First-principles data

Calculations on Ga3Ti5Mg in P6_3/mcm with r2SCAN yield a titanium 3d density of states at the Fermi energy per eV per titanium atom of 1.16, a gallium 4s density of states at the Fermi energy per eV per gallium atom of 0.009 and a gallium 4p density of states at the Fermi energy per eV per gallium atom of 0.13.
Calculations on C10H20O2Si in P-1 with r2SCAN+rVV10 yield a bulk elastic modulus of 13 GPa.
Calculations on Ga2ZnAg9 in P4/mmm with r2SCAN yield a mean Bader basin volume V_Bader of Ag of 17.4 Å^3, a mean Bader basin volume V_Bader of Zn of 13.8 Å^3 and a mean Bader basin volume V_Bader of Ga of 15.6 Å^3.
Calculations on BeRb4As2 in R-3m with r2SCAN+rVV10 yield a conduction-band density-of-states effective mass of 0.29 m0, an electron effective density of states (Nc) at 300 K of 3.9e+18 cm⁻³, an energy separation between the two lowest conduction bands of 1.69 eV, a hole effective mass of 2.7 m0, a DOS effective mass m*_DOS (holes) of 5.7 m0 and a valence-band effective DOS at 300 K of 3.4e+20 cm⁻³.
With r2SCAN, we obtain for Al12Ru4Ce3 in P6_3/mmc a shear elastic modulus of 81.8 GPa, an E of 200 GPa, a transverse contraction ratio of 0.22, a density of 5.89 g/cm^3, a bulk modulus of 121 GPa and an AU of 0.07.
With r2SCAN, we obtain for ZrRbCs2OF5 in I4mm a hole effective mass in the ab plane of 48 m0 and a hole effective mass along c of 1.2 m0.
With r2SCAN, we obtain for ZrFe5B2 in Immm a saturation magnetization of 1.41 T and a spin polarization at EF of 8 %.
With r2SCAN, we obtain for Mn9Ti2Sc in R-3m a number of electrons in occupied 3d states per Sc atom of 1.9, an EF-referenced center of mass of the occupied Sc 3d partial DOS of -1.77 eV, a number of electrons in occupied 3d states per Ti atom of 2.9, an EF-referenced center of mass of the occupied Ti 3d partial DOS of -1.47 eV, a number of electrons in occupied 3d states per Mn atom of 5.7 and an EF-referenced center of mass of the occupied Mn 3d partial DOS of -2.89 eV.